Calculated properties

formula	space group	system	functional	result
ScRh3Si7	R-3c	-	rev-vdW-DF2	electronic DOS in a window of about ±0.4 eV centered on the Fermi energy 0.224 states/eV per atom
trigonal KTlAu2Te2	P-3m1, no. 164	neutral V(Tl), 24-atom cell	mBEEF	electronic DOS in a window of about ±0.4 eV centered on the Fermi energy 0.118 states/eV per atom
Y3PdCu2	P4/mmm	(110) surface, 9.7 Å film	r2SCAN+SOC	calculated band gap 0.00 eV
monoclinic Ni3AgSn3 (010) surface	Cm, no. 8	10.2 Å film	WC	electronic DOS in a window of about ±0.2 eV centered on the Fermi energy 0.684 states/eV per atom
rhombohedral Ta8Ge5	R-3m, no. 166	-	DFT-PBEsol	electronic DOS in a window of about ±0.4 eV centered on the Fermi energy 0.590 states/eV per atom
trigonal Ti4CuNiAl6	P-3m1, no. 164	-	optB88-vdW	magnetic moment 0.20 μB/atom
monoclinic TaW5 (100) surface	C2/m, no. 12	14.3 Å film	PET-MAD-S 1.6 (machine-learned potential)	surface formation energy 4.15 J/m²
monoclinic Ta3Nb8	C2/m, no. 12	-	DFT-HSE06	electronic DOS in a window of about ±0.4 eV centered on the Fermi energy 1.183 states/eV per atom
tetragonal Sc2S	P4/nmm, no. 129	-	DFT-HSE06	electronic DOS in a window of about ±0.2 eV centered on the Fermi energy 0.532 states/eV per atom
tetragonal Cs2V5O13	I4mm, no. 107	Cl(O) (site 4 of 4), 1 in 26	DFT-HSE06	calculated largest energy gap near the Fermi level 2.475 eV; calculated HOMO-LUMO energy gap ΔEHL 2.475 eV; M_tot per cell 3 Bohr magnetons; largest on-site spin moment 0.760 Bohr magnetons
tetragonal HfTi2Ge2 (101) surface	P4/mbm, no. 127	12.2 Å film	DFT-r2SCAN	work function 3.81 eV
monoclinic Al8P7As	Pm, no. 6	neutral As(i), 32-atom cell, from the pure elements	DFT-PBEsol	E_form 3.72 eV
orthorhombic Hf3TaSiC	Aem2, no. 39	-	MS-PBEl	calculated band gap 0.00 eV
MAX-phase Ta2GaC	-	Co(Ta), 1 in 16	DFT-PBEsol	electronic DOS in a window of about ±0.4 eV centered on the Fermi energy 0.396 states/eV per atom
monoclinic Y2ScNiZn2	P2/m, no. 10	-	DFT-PBEsol	bulk elastic modulus 79 GPa
monoclinic Cd4ZnSe2Te3	C2, no. 5	I(Te) (site 3 of 3), 1 in 9	DFT-r2SCAN	cell parameter a 6.341 angstrom; unit-cell edge length b 31.79 angstrom; c-axis lattice parameter 4.462 angstrom; avg. dopant–NN distance (4 neighbors) 2.995 angstrom; change in average atomic volume 2.099 %